Calculated properties

r²SCAN gives Co at the Al position in AlN (charge state +1, 5 unpaired electrons) a smallest eigenvalue of the on-site force-constant matrix of Co of 18.2 eV/Å², an on-site force constant of Co along the intermediate principal axis of 20.9 eV/Å² and a Co self-force constant along the stiffest principal axis of 20.9 eV/Å².
PBEsol predicts that Co on Ge's site in zinc-blende GeSi in F-43m (ordered model, neutral, 1 unpaired electron) (remark: rough, as its electronic state depends on the k-points) has a smallest eigenvalue of the on-site force-constant matrix of Co of 13.4 eV/Å², an on-site force constant of Co along the intermediate principal axis of 13.4 eV/Å² and a Co self-force constant along the stiffest principal axis of 15.9 eV/Å².